Calculations on intermetallic Fe2AlSn in P6/mmm, no. 191 with r²SCAN yield a theoretical density of 6.46 g/cm^3, a signed distance to the hull of all other phases (positive above) of 145 meV atom⁻¹, a crystal binding energy relative to isolated atoms of 4.07 eV per atom and a DOS at EF of 0.26 per eV per atom.
With r²SCAN, we obtain for SrW2O7 (strontium tungsten oxide) in P1, no. 1 a theoretical density of 6.60 g/cm^3, a signed distance to the hull of all other phases (positive above) of 48 meV atom⁻¹ and a crystal binding energy relative to isolated atoms of 6.37 eV per atom.
Calculations on intermetallic Ca2MoCu in Pmc2_1, no. 26 with r²SCAN yield a theoretical density of 3.63 g/cm^3, a signed distance to the hull of all other phases (positive above) of 84 meV atom⁻¹, a crystal binding energy relative to isolated atoms of 3.40 eV per atom and a DOS at EF of 0.72 per eV per atom.
Calculations on NaCu2O2 (sodium copper oxide) in C2/m, no. 12 with r2SCAN+U yield a theoretical density of 5.15 g/cm^3 and a signed distance to the hull of all other phases (positive above) of 7 meV atom⁻¹.
Calculations on intermetallic SmCuHg in P6_3/mmc, no. 194 with r²SCAN yield a theoretical density of 10.62 g/cm^3 and a DOS at EF of 0.559 per eV per atom.
Calculations on MoSi2-type FeAl2 in I4/mmm with r²SCAN yield a theoretical density of 4.81 g/cm^3, a signed distance to the hull of all other phases (positive above) of -21 meV atom⁻¹, a crystal binding energy relative to isolated atoms of 4.21 eV per atom and a DOS at EF of 0.01 per eV per atom.
Calculations on PtZn2 in P63/mmc (no spin) with r²SCAN yield a theoretical density of 12.52 g/cm^3, a crystal binding energy relative to isolated atoms of 3.29 eV per atom and a DOS at EF of 0.291 per eV per atom.
With r2SCAN+rVV10, we obtain for AuNbSe4 (gold niobium selenide) in C2/m, no. 12 a theoretical density of 7.26 g/cm^3, a signed distance to the hull of all other phases (positive above) of 16 meV atom⁻¹, a crystal binding energy relative to isolated atoms of 4.11 eV per atom and a DOS at EF of 0.10 per eV per atom.
With r²SCAN, we obtain for Cr3GeTe3 in P63/m a theoretical density of 5.82 g/cm^3, a signed distance to the hull of all other phases (positive above) of 86 meV atom⁻¹, a crystal binding energy relative to isolated atoms of 3.28 eV per atom and a DOS at EF of 0.26 per eV per atom.
With r2SCAN+U, we obtain for Sc2GaTiO5 (scandium gallium titanium oxide) in P2_1/m, no. 11 a theoretical density of 4.38 g/cm^3 and a signed distance to the hull of all other phases (positive above) of 252 meV atom⁻¹.
With r2SCAN+rVV10, we obtain for Cu4SnTe4 (copper tin telluride) in P-1, no. 2 a theoretical density of 6.64 g/cm^3, a signed distance to the hull of all other phases (positive above) of 35 meV atom⁻¹, a crystal binding energy relative to isolated atoms of 3.43 eV per atom and a DOS at EF of 0.30 per eV per atom.
With r2SCAN+rVV10, we obtain for CuWO3(NO3) in P-62m a theoretical density of 5.33 g/cm^3, a signed distance to the hull of all other phases (positive above) of 344 meV atom⁻¹, a crystal binding energy relative to isolated atoms of 4.79 eV per atom and a DOS at EF of 0.29 per eV per atom.
With r2SCAN+U, we obtain for Au2ZrTiO5 in P-1 a theoretical density of 8.05 g/cm^3 and a signed distance to the hull of all other phases (positive above) of 113 meV atom⁻¹.
Calculations on intermetallic RaAg2Au4 in C2/c, no. 15 with r²SCAN yield a theoretical density of 12.81 g/cm^3, a signed distance to the hull of all other phases (positive above) of 26 meV atom⁻¹, a crystal binding energy relative to isolated atoms of 3.33 eV per atom and a DOS at EF of 0.27 per eV per atom.
With r²SCAN, we obtain for Mg6ZnFe17O31N in P1 a theoretical density of 4.76 g/cm^3 and a signed distance to the hull of all other phases (positive above) of 10 meV atom⁻¹.
With r2SCAN+rVV10, we obtain for Ti2S3 in Pbcn (no spin) a theoretical density of 3.62 g/cm^3, a crystal binding energy relative to isolated atoms of 5.32 eV per atom and a DOS at EF of 0.154 per eV per atom. Experimentally, Ti2S3 (phase not stated) has a density of 3.58 g/cm³.
With r²SCAN, we obtain for Nb4C3N in R-3m, no. 166 a theoretical density of 7.89 g/cm^3, a signed distance to the hull of all other phases (positive above) of 19 meV atom⁻¹, a crystal binding energy relative to isolated atoms of 7.47 eV per atom and a DOS at EF of 0.27 per eV per atom.
Calculations on As in Cmce with r2SCAN+rVV10 yield a theoretical density of 5.29 g/cm^3, a signed distance to the hull of all other phases (positive above) of -2 meV atom⁻¹, a crystal binding energy relative to isolated atoms of 3.06 eV per atom and a DOS at EF of 0.01 per eV per atom. Experimentally, As (Cmce) has a density of 5.577 g/cm³ (arsenolamprite, calculated from X-ray cell). Experimentally, As (R-3m) has a cohesive energy of 3 eV per atom (0 K).
With r2SCAN+U, we obtain for V3O4F in Cc, no. 9 a theoretical density of 4.58 g/cm^3.
Calculations on intermetallic Ni11Ir in P-3m1, no. 164 with r²SCAN yield a theoretical density of 10.60 g/cm^3, a signed distance to the hull of all other phases (positive above) of 10 meV atom⁻¹, a crystal binding energy relative to isolated atoms of 4.85 eV per atom and a DOS at EF of 1.18 per eV per atom.
Calculations on FeInO3 (iron indium oxide) in P6_3mc, no. 186 with r2SCAN+U yield a theoretical density of 6.14 g/cm^3 and a signed distance to the hull of all other phases (positive above) of 31 meV atom⁻¹.
Calculations on intermetallic SrSn6 in R-3m, no. 166 (spin-unpolarized) with r2SCAN+rVV10 yield a theoretical density of 5.49 g/cm^3, a crystal binding energy relative to isolated atoms of 3.48 eV per atom and a DOS at EF of 0.049 per eV per atom.
Calculations on NiZr2O5 (nickel zirconium oxide) in P-1, no. 2 with r2SCAN+U yield a theoretical density of 5.95 g/cm^3 and a signed distance to the hull of all other phases (positive above) of 43 meV atom⁻¹.
With r²SCAN, we obtain for Sr2RuO5 (strontium ruthenium oxide) in P4/mcc, no. 124 a theoretical density of 4.96 g/cm^3, a signed distance to the hull of all other phases (positive above) of 130 meV atom⁻¹, a crystal binding energy relative to isolated atoms of 5.06 eV per atom and a DOS at EF of 0.11 per eV per atom.
Calculations on Ca3TiO5 in P21/c (no spin) with r²SCAN yield a theoretical density of 3.56 g/cm^3 and a crystal binding energy relative to isolated atoms of 6.09 eV per atom.
With r²SCAN, we obtain for AcNiO3 (actinium nickel oxide) in Pm-3m, no. 221 a theoretical density of 9.40 g/cm^3, a signed distance to the hull of all other phases (positive above) of -132 meV atom⁻¹, a crystal binding energy relative to isolated atoms of 5.82 eV per atom and a DOS at EF of 0.11 per eV per atom.
With r2SCAN+rVV10, we obtain for Cr2RuS5 (chromium ruthenium sulfide) in P-1, no. 2 a theoretical density of 4.62 g/cm^3, a signed distance to the hull of all other phases (positive above) of 198 meV atom⁻¹, a crystal binding energy relative to isolated atoms of 4.44 eV per atom and a DOS at EF of 0.01 per eV per atom.
With r²SCAN, we obtain for YNbO4 in P2/c a theoretical density of 5.57 g/cm^3, a signed distance to the hull of all other phases (positive above) of -109 meV atom⁻¹ and a crystal binding energy relative to isolated atoms of 7.11 eV per atom. In the lab, YNbO4 (C2/c) shows a density of 5.52 g/cm³.
With r²SCAN, we obtain for Fe2SnGe in P4/nmm a theoretical density of 7.33 g/cm^3, a signed distance to the hull of all other phases (positive above) of 120 meV atom⁻¹, a crystal binding energy relative to isolated atoms of 4.05 eV per atom and a DOS at EF of 0.67 per eV per atom.
Calculations on PrZn3WN5 (praseodymium zinc tungsten nitride) in P6_3mc, no. 186 with r²SCAN yield a theoretical density of 6.47 g/cm^3 and a signed distance to the hull of all other phases (positive above) of 177 meV atom⁻¹.
With r²SCAN, we obtain for CrRhAs (chromium rhodium arsenide) in P-62m, no. 189 a theoretical density of 8.51 g/cm^3, a signed distance to the hull of all other phases (positive above) of -38 meV atom⁻¹, a crystal binding energy relative to isolated atoms of 4.37 eV per atom and a DOS at EF of 0.35 per eV per atom.
With r²SCAN, we obtain for InTaO in P21/m a theoretical density of 9.84 g/cm^3, a crystal binding energy relative to isolated atoms of 5.82 eV per atom and a DOS at EF of 0.34 per eV per atom.